Simulation summary

- Co3AlSi5 (C2/c): DFT-r2SCAN V/N 12.9 Å³ per atom